- alpha-LiNH2 (#82): r²SCAN highest lattice vibrational frequency 3510 cm⁻¹, phonon band centre 996 cm⁻¹, Debye temperature from the mean lattice vibrational frequency 1911 K, largest phonon band gap 1832 cm⁻¹, ZPVE 185.2 meV per atom, specific isochoric heat capacity cv at T = 298 K 2.43 J/g·K
- SnMgP2 (#122): r²SCAN highest lattice vibrational frequency 388 cm⁻¹, highest long-wavelength LO phonon frequency ωLO 388 cm⁻¹, phonon band centre 232 cm⁻¹, Debye temperature from the mean lattice vibrational frequency 446 K, largest phonon band gap 7 cm⁻¹, ZPVE 43.2 meV per atom
- Ga2CuAsTe2 (#119): r2SCAN+rVV10 highest lattice vibrational frequency 262 cm⁻¹, highest long-wavelength LO phonon frequency ωLO 262 cm⁻¹, phonon band centre 150 cm⁻¹, Debye temperature from the mean lattice vibrational frequency 287 K, largest phonon band gap 0 cm⁻¹, ZPVE 27.8 meV per atom
- ReCsF8 (#129): r²SCAN highest lattice vibrational frequency 682 cm⁻¹, phonon band centre 310 cm⁻¹, Debye temperature from the mean lattice vibrational frequency 594 K, largest phonon band gap 151 cm⁻¹, ZPVE 57.6 meV per atom, specific isochoric heat capacity cv at T = 298 K 0.419 J/g·K
- V4MnO12 (#5): r2SCAN+U highest lattice vibrational frequency 1068 cm⁻¹, highest long-wavelength LO phonon frequency ωLO 1056 cm⁻¹, phonon band centre 418 cm⁻¹, Debye temperature from the mean lattice vibrational frequency 802 K, largest phonon band gap 74 cm⁻¹, ZPVE 77.7 meV per atom
- La3Ga5SiO14 (P3): r²SCAN highest lattice vibrational frequency 989 cm⁻¹, highest long-wavelength LO phonon frequency ωLO 983 cm⁻¹, phonon band centre 366 cm⁻¹, Debye temperature from the mean lattice vibrational frequency 701 K, largest phonon band gap 99 cm⁻¹, ZPVE 68.0 meV per atom
- Ta2CoMg2O8 (#15): r2SCAN+U highest lattice vibrational frequency 865 cm⁻¹, phonon band centre 380 cm⁻¹, Debye temperature from the mean lattice vibrational frequency 730 K, largest phonon band gap 0 cm⁻¹, ZPVE 70.8 meV per atom, specific isochoric heat capacity cv at T = 298 K 0.404 J/g·K
- Rb2PdTe2 (Immm): r2SCAN+rVV10 highest lattice vibrational frequency 202 cm⁻¹, highest long-wavelength LO phonon frequency ωLO 202 cm⁻¹, phonon band centre 94 cm⁻¹, Debye temperature from the mean lattice vibrational frequency 181 K, largest phonon band gap 42 cm⁻¹, ZPVE 17.5 meV per atom
- RaF2 (Fm-3m): r²SCAN highest lattice vibrational frequency 313 cm⁻¹, highest long-wavelength LO phonon frequency ωLO 313 cm⁻¹, phonon band centre 164 cm⁻¹, Debye temperature from the mean lattice vibrational frequency 315 K, largest phonon band gap 48 cm⁻¹, ZPVE 30.5 meV per atom
- Ga2MgSiAs4 (#121): r²SCAN highest lattice vibrational frequency 401 cm⁻¹, highest long-wavelength LO phonon frequency ωLO 397 cm⁻¹, phonon band centre 205 cm⁻¹, Debye temperature from the mean lattice vibrational frequency 394 K, largest phonon band gap 55 cm⁻¹, ZPVE 38.2 meV per atom
- LaNbO4 (I41/a): r²SCAN highest lattice vibrational frequency 822 cm⁻¹, highest long-wavelength LO phonon frequency ωLO 822 cm⁻¹, phonon band centre 338 cm⁻¹, Debye temperature from the mean lattice vibrational frequency 649 K, largest phonon band gap 151 cm⁻¹, ZPVE 63.0 meV per atom
- langasite-type ZrGa5La3O14: r²SCAN highest lattice vibrational frequency 753 cm⁻¹, phonon band centre 342 cm⁻¹, Debye temperature from the mean lattice vibrational frequency 657 K, largest phonon band gap 17 cm⁻¹, ZPVE 63.7 meV per atom, specific isochoric heat capacity cv at T = 298 K 0.411 J/g·K
- β-CoB4O7: r2SCAN+U highest lattice vibrational frequency 1324 cm⁻¹, highest long-wavelength LO phonon frequency ωLO 1324 cm⁻¹, phonon band centre 656 cm⁻¹, Debye temperature from the mean lattice vibrational frequency 1258 K, largest phonon band gap 0 cm⁻¹, ZPVE 122.0 meV per atom
- AlSiS (R-3m): r2SCAN+rVV10 highest lattice vibrational frequency 525 cm⁻¹, phonon band centre 296 cm⁻¹, Debye temperature from the mean lattice vibrational frequency 567 K, largest phonon band gap 27 cm⁻¹, ZPVE 55.0 meV per atom, specific isochoric heat capacity cv at T = 298 K 0.711 J/g·K
- Cs3AsO4 (#62): r²SCAN highest lattice vibrational frequency 816 cm⁻¹, highest long-wavelength LO phonon frequency ωLO 816 cm⁻¹, phonon band centre 254 cm⁻¹, Debye temperature from the mean lattice vibrational frequency 487 K, largest phonon band gap 352 cm⁻¹, ZPVE 47.2 meV per atom
- AlScMnS4 (#74): r²SCAN highest lattice vibrational frequency 463 cm⁻¹, highest long-wavelength LO phonon frequency ωLO 459 cm⁻¹, phonon band centre 231 cm⁻¹, Debye temperature from the mean lattice vibrational frequency 443 K, largest phonon band gap 30 cm⁻¹, ZPVE 42.9 meV per atom
- K2CuTaSe4 (Fddd): r2SCAN+rVV10 highest lattice vibrational frequency 299 cm⁻¹, highest long-wavelength LO phonon frequency ωLO 298 cm⁻¹, phonon band centre 129 cm⁻¹, Debye temperature from the mean lattice vibrational frequency 248 K, largest phonon band gap 79 cm⁻¹, ZPVE 24.0 meV per atom
- GaZn3B6PO12 (#160): r²SCAN highest lattice vibrational frequency 1173 cm⁻¹, highest long-wavelength LO phonon frequency ωLO 1171 cm⁻¹, phonon band centre 575 cm⁻¹, Debye temperature from the mean lattice vibrational frequency 1102 K, largest phonon band gap 0 cm⁻¹, ZPVE 106.9 meV per atom
- C2H6ClCuSe (P21/c): r2SCAN+rVV10 highest lattice vibrational frequency 3173 cm⁻¹, phonon band centre 1037 cm⁻¹, Debye temperature from the mean lattice vibrational frequency 1990 K, largest phonon band gap 1553 cm⁻¹, ZPVE 192.9 meV per atom, specific isochoric heat capacity cv at T = 298 K 0.660 J/g·K
- TaLaSr2N4 (#31): r²SCAN highest lattice vibrational frequency 806 cm⁻¹, highest long-wavelength LO phonon frequency ωLO 797 cm⁻¹, phonon band centre 299 cm⁻¹, Debye temperature from the mean lattice vibrational frequency 573 K, largest phonon band gap 76 cm⁻¹, ZPVE 55.6 meV per atom
- MoCoBa2O6 (#225): r2SCAN+U highest lattice vibrational frequency 774 cm⁻¹, phonon band centre 304 cm⁻¹, Debye temperature from the mean lattice vibrational frequency 582 K, largest phonon band gap 100 cm⁻¹, ZPVE 56.4 meV per atom, specific isochoric heat capacity cv at T = 298 K 0.387 J/g·K
- SnZrO4 (#119): r²SCAN highest lattice vibrational frequency 782 cm⁻¹, highest long-wavelength LO phonon frequency ωLO 770 cm⁻¹, phonon band centre 370 cm⁻¹, Debye temperature from the mean lattice vibrational frequency 710 K, largest phonon band gap 42 cm⁻¹, ZPVE 68.8 meV per atom
- RuSnCaO6 (#163): r²SCAN (remark: may be too low, without LO-TO splitting) highest lattice vibrational frequency 686 cm⁻¹
- ordered Hf0.25Ti0.75C (#221): r²SCAN highest lattice vibrational frequency 831 cm⁻¹, phonon band centre 417 cm⁻¹, Debye temperature from the mean lattice vibrational frequency 800 K, largest phonon band gap 0 cm⁻¹, ZPVE 77.5 meV per atom, specific isochoric heat capacity cv at T = 298 K 0.383 J/g·K
- Sr3AlN3 (P63/m): r²SCAN highest lattice vibrational frequency 741 cm⁻¹, highest long-wavelength LO phonon frequency ωLO 741 cm⁻¹, phonon band centre 287 cm⁻¹, Debye temperature from the mean lattice vibrational frequency 551 K, largest phonon band gap 154 cm⁻¹, ZPVE 53.5 meV per atom
- MgTi4(PO4)6 (R-3): r²SCAN highest lattice vibrational frequency 1290 cm⁻¹, highest long-wavelength LO phonon frequency ωLO 1289 cm⁻¹, phonon band centre 507 cm⁻¹, Debye temperature from the mean lattice vibrational frequency 972 K, largest phonon band gap 250 cm⁻¹, ZPVE 94.2 meV per atom
- CaMnP4O12 (C2/c): r2SCAN+U highest lattice vibrational frequency 1355 cm⁻¹, highest long-wavelength LO phonon frequency ωLO 1343 cm⁻¹, phonon band centre 513 cm⁻¹, Debye temperature from the mean lattice vibrational frequency 985 K, largest phonon band gap 102 cm⁻¹, ZPVE 95.5 meV per atom
- BaV3O8 (P-1): r2SCAN+U highest lattice vibrational frequency 958 cm⁻¹, highest long-wavelength LO phonon frequency ωLO 951 cm⁻¹, phonon band centre 381 cm⁻¹, Debye temperature from the mean lattice vibrational frequency 731 K, largest phonon band gap 133 cm⁻¹, ZPVE 70.8 meV per atom
- GaZn2CuTe4 (#121): r2SCAN+rVV10 highest lattice vibrational frequency 216 cm⁻¹, highest long-wavelength LO phonon frequency ωLO 216 cm⁻¹, phonon band centre 131 cm⁻¹, Debye temperature from the mean lattice vibrational frequency 252 K, largest phonon band gap 7 cm⁻¹, ZPVE 24.4 meV per atom
- V2Al2O7 (#15): r2SCAN+U highest lattice vibrational frequency 1007 cm⁻¹, highest long-wavelength LO phonon frequency ωLO 1007 cm⁻¹, phonon band centre 436 cm⁻¹, Debye temperature from the mean lattice vibrational frequency 836 K, largest phonon band gap 0 cm⁻¹, ZPVE 81.1 meV per atom
- Si2Te (#63): r2SCAN+rVV10 (remark: may be too low, without LO-TO splitting) highest lattice vibrational frequency 495 cm⁻¹
- ScSbO4 (#14): r²SCAN highest lattice vibrational frequency 782 cm⁻¹, highest long-wavelength LO phonon frequency ωLO 779 cm⁻¹, phonon band centre 394 cm⁻¹, Debye temperature from the mean lattice vibrational frequency 756 K, largest phonon band gap 0 cm⁻¹, ZPVE 73.3 meV per atom